Simulation summary

Formula, Symmetry, Functional, Result
Cs2SnTe2Se, C2/m, r2SCAN+rVV10, ΔH_f -0.96 eV atom⁻¹
Rb₂AuBr₅ (rubidium gold bromide), I4mm, r2SCAN+rVV10, Rb-site V_zz -0.75 ×10²¹ V/m²; Rb quadrupolar asymmetry parameter η_Q 1; unsigned quadrupole coupling constant (QCC) of Rb 2.43 MHz; maximum rubidium nuclear quadrupole resonance (NQR) frequency 1.40 MHz
K₂Cu₂NpSe₄ (potassium copper neptunium selenide), C2/m, r2SCAN+rVV10 shifted to the HSE06 gap, "RI (λ = 589 nm, ⊥ ab plane) 2.50; refractive index n along [010] at λ = 589 nm 3.02; a-axis refractive index at 589 nm 3.34"
Co-Ir-Ga compound Co₂IrGa, F4̄3m, DFT-r2SCAN, magnetization M 0.97 μB per atom